[r2SCAN + spin-orbit coupling] Mg3HgS4 (P-43m), electrons in the conduction band: (PF/τ)_max (300 K) = 2.0 ×10¹⁰ W/(m K² s), (PF/τ)_max (600 K) = 5.4 ×10¹⁰ W/(m K² s), (PF/τ)_max (900 K) = 12 ×10¹⁰ W/(m K² s)
[HSE06 + spin-orbit coupling] alpha-SeO2, free holes: (PF/τ)_max (300 K) = 11 ×10¹⁰ W/(m K² s), (PF/τ)_max (600 K) = 28 ×10¹⁰ W/(m K² s), (PF/τ)_max (900 K) = 41 ×10¹⁰ W/(m K² s)
[HSE06 + spin-orbit coupling] IrSiS (P21/c), holes: (PF/τ)_max (300 K) = 19 ×10¹⁰ W/(m K² s), (PF/τ)_max (600 K) = 51 ×10¹⁰ W/(m K² s), (PF/τ)_max (900 K) = 77 ×10¹⁰ W/(m K² s)
[HSE06 + spin-orbit coupling] ZrSe2 (R-3m), electrons in the conduction band: (PF/τ)_max (300 K) = 14 ×10¹⁰ W/(m K² s), (PF/τ)_max (600 K) = 39 ×10¹⁰ W/(m K² s), (PF/τ)_max (900 K) = 71 ×10¹⁰ W/(m K² s)